First-principles data

C12H7NO3 (P-1), external pressure of 3 GPa / HSE06+D3 / lattice constant a: 6.557 Å / lattice constant b: 6.498 Å / lattice constant c: 10.14 Å / density: 1.793 g/cm³ / mean distance to the nearest neighbour: 1.175 Å / shortest distance from C to its first shell of neighbours: 1.077 Å
MgB2GeO6 (R-3), sheared by +3% between the [1-100] and [0001] axes / DFT-LDA / hole mass (harmonic mean over directions): 1.512 m_e / energy relative to the unstrained cell: 1.931 meV/atom / shear stress: 2.416 GPa
MgLa3O (Pm-3m), +2% uniaxial strain along [001] / WC / density of states within about 0.2 eV of the Fermi level: 0.793 states/eV per atom
HfCr3C2N2 (R-3m) / PET-OMat-S (machine-learned potential) (remark: not the ground state) / volume: 9.8 Å³ per atom
Sn4P5N3 (R3) / GGA-PBEsol / energy of formation: 0.12 eV per atom
Fe2Si (P-3m1), (0001)-plane biaxial strain: -1% / DFT-LDA / net moment: 0.63 μB per atom
Ca2Pt2GaSn3 (Cm), at 0.5 GPa / HSE12s / volume: 21.7 Å³ per atom
paraelectric BaAl2O4, uniaxial strain ε = +1.2% along [0001] / AK13 (remark: doubtful) / mean electron mass: 1.75 electron masses
VOF2 (Imm2), +−+− spin arrangement / B3LYP / calculated band gap: 3.71 eV
chalcopyrite CuAlS2, sheared by +4.5% between the [100] and [001] axes / GGA-PBEsol / hole mass (harmonic mean over directions): 0.660 m_e / energy relative to the unstrained cell: 5.606 meV/atom / shear stress: 2.197 GPa [experimental value: unstrained CuAlS2 (I-42d): hole mass 1.1 m_e (single crystal, heavy holes, topmost valence band V1, from exciton translation mass 1.0-1.3, exciton reflectivity analysis)]
MgZnSi2O6 (P3m1), constrained to the CdZnSi2O6 lattice / GGA-PBEsol / onset of strong absorption (10 per μm): 3.076 eV / reflectance at 589 nm: 14.93 % / refractive index at 589 nm: 2.258 / extinction coefficient at 589 nm: 0.057 / refractive index at 193 nm: 2.074 / extinction coefficient at 193 nm: 0.539
CaTl2As2 (P63/mmc) / GGA-PBEsol / density of states within about 0.2 eV of the Fermi level: 0.086 states/eV per atom / shear modulus (Hill average): 22.93 GPa / Young's modulus (Hill average): 58.46 GPa / elastic constant C11: 78.28 GPa / elastic constant C12: 24.35 GPa / elastic constant C13: 27.03 GPa